{"formula": "amorphous In-Zn oxide (In:Zn = 1:3)", "case": "Zn atom (bonded to 4 O; 3.22 Å from the defect) at an O vacancy with one H 2.2 Å away (charge -1; as H on metal; the missing O was bonded to 1 In and 3 Zn; the metals nearest to the vacant site are Zn at 1.6 Å, In at 1.9 Å, Zn at 2.1 Å, Zn at 2.2 Å and Zn at 3.2 Å)", "xc": "DFT-r2SCAN", "remark": "not checked against measurements; a learned potential made the glass; the structure isn't a minimum in HSE06; it may ionize in a larger cell; metals trap two of the electrons, and in HSE06 such forms are almost never as stable as charge +1; without the cell's charged background, about 0.2 eV higher per unit of positive charge; with the core hole its sign may differ", "initial-state Zn 1s binding-energy shift (relative to its element's mean in the defect-free film) [eV]": 0.25, "initial-state Zn 1s binding-energy shift (relative to the same atom without the defect) [eV]": -0.06}
{"formula": "amorphous Ga-Zn oxide (Ga:Zn = 1:5)", "case": "Zn atom (bonded to 4 O; 2.43 Å from the defect) at interstitial H (charge -1; as a hydroxyl; nearest metals Zn at 2.4 Å, Zn at 2.6 Å, Zn at 2.7 Å, Zn at 2.7 Å and Zn at 2.7 Å)", "xc": "DFT-r2SCAN", "remark": "not checked against measurements; a learned potential made the glass; metals trap two of the electrons, and in HSE06 such forms are almost never as stable as charge +1; includes a lasting rearrangement of the glass; without the cell's charged background, about 0.2 eV higher per unit of positive charge; with the core hole its sign may differ", "initial-state Zn 1s binding-energy shift (relative to its element's mean in the defect-free film) [eV]": -0.06, "initial-state Zn 1s binding-energy shift (relative to the same atom without the defect) [eV]": -0.49}